| compound | space group | case | functional | result | experimental value |
|---|---|---|---|---|---|
| Bi₆Te₅Se | P3m1 | under uniaxial strain of -1% in the [11̄00] direction | PBE+D3(BJ) | lattice constant a 4.360 Å; lattice constant c 23.74 Å; density 8.325 g/cm³; mean distance to the nearest neighbour 3.076 Å; shortest distance from Bi to its first shell of neighbours 3.045 Å; longest distance from Bi to its first shell of neighbours 3.245 Å | - |
| In₂Al₃P₅ | Imm2 | biaxial ε_∥ = -1%, (100) plane | HSE06@PBE | calculated smallest direct gap 1.942 eV | - |
| B2 MnPd | Pm3̄m | - | DFT (PBEsol) | largest spin moment on one atom 3.775 μB | MnPd (P4/mmm): ordered moment = 4.4 μB (for Mn, neutron diffraction) |
| In₂PAs | P4̄m2 | under uniaxial strain of +4.5% in the [001] direction | GFN1-xTB (tight binding) | energy relative to the unstrained cell 6.759 meV/atom; uniaxial stress, positive in tension 1.863 GPa | - |